With r²SCAN+D3(BJ)+SOC, we obtain for cesium silver indium chloride (Fm-3m) (on the lattice of Cs2AgInBr6) (remark: doubtful) a hole mass (harmonic mean over directions) of 0.866 m_e.

With DFT-r2SCAN, we obtain for Hf4Pt3NiGe4 (R3m) a hole mass (harmonic mean over directions) of 0.392 m_e.

With revTPSS, we obtain for LaScSi2O7 (C2) (remark: doubtful) a hole mass (harmonic mean over directions) of 1.956 m_e.

Calculations on Mg2Zn3O5 (R-3m) (at 9 GPa) with DFT-r2SCAN yield a hole mass (harmonic mean over directions) of 1.226 m_e.

With DFT (LDA), we obtain for LiAgS2 (Pnnm) (remark: doubtful: the gap is so narrow that the bands may be inverted) a hole mass (harmonic mean over directions) of 1.451 m_e.

Calculations on marcasite-type FeP2 (Pnnm) with DFT-r2SCAN yield a hole mass (harmonic mean over directions) of 1.679 m_e.

Calculations on MgCd7S6Se2 (P3m1) with DFT (LDA) yield a hole mass (harmonic mean over directions) of 0.279 m_e.

Calculations on SrCa2F6 (I4/mmm) (-2% biaxial strain in the (001) plane) with DFT-PBE yield a hole mass (harmonic mean over directions) of 2.134 m_e, an energy relative to the unstrained cell of 5.920 meV/atom and a mean in-plane stress, positive in tension of -3.263 GPa.

With LAK, we obtain for WMoS3Se (P3m1) a hole mass (harmonic mean over directions) of 0.718 m_e.

With DFT-r2SCAN, we obtain for Pb2HfTiO6 (Amm2) a hole mass (harmonic mean over directions) of 0.542 m_e.

With DFT-PBE, we obtain for InGaAlN3 (P3m1) (-1.5% biaxial strain in the (0001) plane) (remark: doubtful) a hole mass (harmonic mean over directions) of 0.386 m_e.

With DFT-PBE, we obtain for Pb2SSe (P3m1) a hole mass (harmonic mean over directions) of 0.363 m_e, an elastic constant C11 of 47.87 GPa, an elastic constant C12 of 49.31 GPa, an elastic constant C13 of 11.24 GPa and an elastic constant C33 of 49.12 GPa.

With rSCAN, we obtain for GaAlAsSb (R3m) a hole mass (harmonic mean over directions) of 0.127 m_e.

With DFT-PBEsol, we obtain for barium zinc tungstate (Fm-3m) (+1.2% uniaxial strain along [110]) (remark: doubtful) a hole mass (harmonic mean over directions) of 0.780 m_e.

Calculations on GaAlP2 (P-4m2) (-1% biaxial strain in the (001) plane) with revPBE yield a hole mass (harmonic mean over directions) of 0.273 m_e.

With DFT (LDA), we obtain for Sn2ZrTiO6 (Pmm2) (+3% uniaxial strain along [001]) (remark: doubtful) a hole mass (harmonic mean over directions) of 0.555 m_e.

Calculations on Pb2HfZrO6 (I4mm) with DFT-PBE yield a hole mass (harmonic mean over directions) of 0.586 m_e.

Calculations on Na2TaNbO6 (P4/m) (+3% biaxial strain in the (001) plane) with DFT (LDA) (remark: doubtful) yield a hole mass (harmonic mean over directions) of 1.661 m_e.

With DFT (LDA), we obtain for cubic perovskite strontium stannate (+2% uniaxial strain along [111], other dimensions held) (remark: doubtful) a hole mass (harmonic mean over directions) of 1.041 m_e.

With DFT (LDA), we obtain for WMoS4 (P-6m2) a hole mass (harmonic mean over directions) of 0.682 m_e.

With DFT (LDA), we obtain for BeY2P2S (P-6m2) a hole mass (harmonic mean over directions) of 0.445 m_e.

Calculations on LaBi3O8 (Cm) with TPSS yield a hole mass (harmonic mean over directions) of 2.809 m_e.

With PBE+D3(BJ), we obtain for MgZnI4 (P2/m) a hole mass (harmonic mean over directions) of 0.656 m_e, a shear modulus (Hill average) of 10.45 GPa, a Young's modulus (Hill average) of 26.54 GPa and a Poisson's ratio (Hill average) of 0.270.

With DFT-PBEsol, we obtain for Cs2PbSnBr6 (Fm-3m) a hole mass (harmonic mean over directions) of 0.075 m_e.